Relaxed structures from a DFT study of the reaction SiHCl3* → SiCl3* + H* on Si-terminated C54-TiSi2(111) precovered with 8.8 CH3 per nm²

They can include metastable forms and reference structures, such as a clean host or a free molecule. Learned potentials proposed many of the starting structures, and made any amorphous part.

A slab (C12H36Si48Ti24), relaxed in rev-vdW-DF2 with the first 30 atoms held:
120
Lattice="11.8869 0 0 -3.2621 11.4608 0 0 0 25" pbc="T T F"
Si 0.07 2.651 6
Si 6.014 2.651 6
Si 2.945 6.471 6
Si 8.889 6.471 6
Si -0.123 10.292 6
Si 5.82 10.292 6
Si 3.042 1.896 6.934
Si 8.986 1.896 6.934
Si -0.026 5.716 6.934
Si 5.917 5.716 6.934
Si 2.849 9.536 6.934
Si 8.792 9.536 6.934
Ti 5.072 0.384 7.256
Ti 11.016 0.384 7.256
Ti 2.004 4.204 7.256
Ti 7.947 4.204 7.256
Ti -1.065 8.024 7.256
Ti 4.879 8.024 7.256
Ti -0.968 3.448 8.19
Ti 4.975 3.448 8.19
Ti 1.907 7.269 8.19
Ti 7.85 7.269 8.19
Ti -1.162 11.089 8.19
Ti 4.782 11.089 8.19
Si 1.062 1.936 8.512
Si 7.005 1.936 8.512
Si 3.937 5.757 8.512
Si 9.88 5.757 8.512
Si 0.868 9.577 8.512
Si 6.812 9.577 8.512
Si 3.95 1.202 9.441
Si 9.927 1.226 9.454
Si 0.953 5.02 9.478
Si 6.874 5.01 9.46
Si -2.15 8.838 9.45
Si 3.802 8.85 9.465
Si -0.158 7.25 9.688
Si 5.799 7.247 9.723
Si 2.716 11.085 9.711
Si 8.659 11.093 9.702
Si 2.948 3.471 9.792
Si 8.848 3.455 9.755
Si 5.827 2.585 10.404
Si 0.007 2.665 10.525
Si 5.719 10.346 10.509
Si -0.238 10.366 10.528
Si 8.797 6.529 10.656
Si 2.878 6.559 10.697
Ti 7.963 1.152 11.088
Ti -1.078 4.926 11.15
Ti 7.7 8.838 11.074
Ti 1.759 8.857 11.068
Ti 2.039 1.207 11.162
Ti 4.876 4.902 11.159
Ti 4.908 0.378 11.882
Ti 10.938 0.405 11.89
Ti -1.224 8.047 11.873
Ti 4.782 8.028 11.915
Ti 2.009 4.328 11.989
Ti 7.92 4.264 11.992
Si 0.769 6.581 12.025
Si 6.785 6.491 12.127
Si -2.195 10.401 12.269
Si 3.642 10.352 12.348
Si 9.754 2.605 12.521
Si 5.985 2.708 12.631
Si 3.601 2.438 12.977
Si 0.266 2.6 13.006
Si 0.155 9.997 13.033
Si 6.019 10.195 12.999
Si 9.535 5.926 13.312
Si 3.963 5.704 13.636
H 8.219 8.196 13.583
H -1.902 8.464 13.834
C 9.15 7.713 13.912
H 5.363 0.249 14.046
H 11.386 0.179 14.021
H 1.487 4.526 13.963
H 2.884 8.038 14.044
H 4.675 8.257 14.001
C -2.872 10.961 14.007
C 3.047 11.115 14.057
C 8.839 2.918 14.229
C 3.845 7.544 14.23
H 8.044 3.7 14.272
C 2.223 5.256 14.395
H 1.182 0.043 14.53
H 7.077 0.318 14.474
H 8.351 1.969 14.492
H 1.647 6.165 14.616
H 8.716 10.087 14.598
H -0.778 4.619 14.84
H 2.846 10.29 14.757
C 3.644 2.168 14.904
H 5.548 4.108 14.9
C -1.405 5.505 14.928
H 6.088 5.795 14.931
C 6.062 10.095 14.949
C 0.331 2.454 14.956
H 9.561 3.195 15.006
C 5.2 5.143 14.988
H 9.084 7.576 15.006
C 0.222 9.729 14.954
H 3.134 1.217 15.122
H -0.757 6.363 15.175
H 0.904 8.89 15.166
H 1.17 1.825 15.264
H 11.292 1.994 15.33
H 4.68 2.068 15.259
H 3.966 7.43 15.32
H 6.717 9.269 15.269
H 2.48 4.778 15.356
H -0.768 9.46 15.353
H 5.062 9.908 15.362
H 6.445 11.029 15.385
H 3.161 2.952 15.5
H 0.464 3.421 15.457
H 0.583 10.613 15.499
H 9.778 5.358 15.765
H 4.737 5.277 15.981
